## SrScS2 (R-3m), on the lattice of CaScS2
HSE results
calculated energy gap: 0.0 eV

## Pb4Ni3 (R-3m)
GGA-PBEsol results
average DOS within approximately ±0.2 eV of the Fermi level: 0.517 states/eV per atom

## Ga4InP2As3 (Imm2), biaxial ε_∥ = -3%, (001) plane
r²SCAN results
average volume per atom: 22 Å3/atom

## Sc6MoO12 (R-3)
GGA-PBEsol results
θ_D^el: 620.7 K

## CoTiC2 (P4/nmm)
r²SCAN results
formation energy: -0.3 eV/atom

## CuNi3Co4 (P2/m)
PBEsol+DMFT results
maximum long-time d-shell magnetic moment in the paramagnetic phase: 1.020 μB
instantaneous d-shell moment (maximum over sites): 1.661 μB
mass enhancement m*/m: 2.404

## CdGeCl4 (C2/m)
r2SCAN+rVV10 results
average volume per atom: 25 Å3/atom

## ScGa (Pnma), on the lattice of ScSi
GGA-PBEsol results
compression modulus: 124 GPa

## ZnScInO4 (R3m), biaxial ε_∥ = +1%, (0001) plane
r²SCAN results
strain perpendicular to the (0001) plane: -0.861 %

## Mg2AgAlTe4 (I-42m), -1.5% biaxial strain in the (100) plane, other dimensions held
BEEF-vdW results
effective mass of electrons: 0.15 mₑ

## InS (Pnnm), uniaxial strain ∥ [001]: +1%
r²SCAN results
direction-averaged hole mass m_h (harmonic mean): 0.551 mₑ
energy relative to the unstrained structure: 0.487 meV/atom
uniaxial tensile stress (negative in compression): 0.619 GPa

## AlGa2Sb2P (Imm2)
HSE results
calculated E_g (direct): 1.484 eV

## NiCo2Fe5 (R3m), biaxial ε_∥ = +2.4%, (0001) plane
GGA-PBEsol results
average volume per atom: 11 Å3/atom

## Sn3Ge4Si3 (Imm2)
vdW-DF2 results
remark: doubtful: it includes the strain energy of another functional's geometry
formation energy: 0.2 eV/atom

## LiLuS2 (R-3m), -4.5% biaxial strain in the (0001) plane
GGA-PBEsol results
direction-averaged hole mass m_h (harmonic mean): 0.484 mₑ
energy relative to the unstrained structure: 37.87 meV/atom
half-trace of the in-plane stress tensor (compression negative): -7.695 GPa

## Pd5VAs (P4/mmm)
GGA-PBEsol results
lattice parameter a: 3.911 Å
cell parameter along the c axis: 6.912 Å
mass density: 10.34 g/cm^3
average nearest-neighbor distance ⟨d_NN⟩: 2.562 Å

## Pd8SbP2 (C2/m), +1.5% biaxial strain in the (100) plane, other dimensions held
BEEF-vdW results
calculated energy gap: 0.0 eV

## Cr2C (I4/mcm)
GGA-PBEsol results
formation energy: 0.0 eV/atom

## Mg2Cd3Te5 (R3m), biaxial ε_∥ = +2.4%, (0001) plane
GGA-PBEsol results
effective mass of electrons: 0.09 mₑ

## Mn2MgO3 (C2/m)
r²SCAN results
formation energy: -2.3 eV/atom

## cubic perovskite FeSrO3 (Pm-3m)
r²SCAN results
lattice parameter a: 3.834 Å
mass density: 5.641 g/cm^3
average nearest-neighbor distance ⟨d_NN⟩: 2.076 Å
shortest center-to-vertex distance in the Fe coordination polyhedron: 1.917 Å
maximum distance from Fe to its first-shell neighbors: 1.917 Å
experiment: a = 3.869 Å (perovskite, cubic or pseudocubic cell), density 5.488 g/cm³ (perovskite, from unit-cell volume)

## NaGe6 (Cmcm)
AM05 results
remark: doubtful: it includes the strain energy of another functional's geometry
formation energy: 0.0 eV/atom

## δ-TaN
GGA-PBEsol results
remark: doubtful
average Fermi velocity: 9.707 10⁵ m/s

## GaPdCa (P2_1/c), biaxial ε_∥ = +3%, (100) plane
r²SCAN results
average DOS within approximately ±0.4 eV of the Fermi level: 0.381 states/eV per atom
energy relative to the unstrained structure: 8.233 meV/atom
half-trace of the in-plane stress tensor (compression negative): 2.024 GPa